complex of hydrogen with silicon-site boron close to where Si3N4 meets (001)-oriented Si, distance from interface 1 into the Si: 9.3 Å
functional: HISS
remark: one site in one model; not checked against measurements
passivation reaction energy (negative if exothermic) exchanging atoms with H2 molecules (Fermi level at mid-gap of Si): 0.22 eV

H-decorated V_N near the interface between Si3N4 and the polar GaN surfaces, Si3N4/GaN interface 1, gallium-polar (0001) orientation of the GaN, 3.9 Å into the GaN
functional: HISS
remark: one site in one model; the passivant doesn't stay bonded at the defect; not checked against measurements
passivation reaction energy (negative if exothermic) exchanging atoms with H2 molecules (Fermi level at mid-gap of GaN): 0.00 eV